Simulation summary

Crystal	System	Theory	Remark	Stable charge state at the Si VBM [e]	Stable defect charge at the n-type limit of the Si gap (EF = E_CBM) [e]
a regular Si-Si bond with added F near the interface of nitrided SiO2 on Si(001)	1.2 Å into the Si from interface 1	TASK	one site in one model; shallow levels aren't counted	1	-1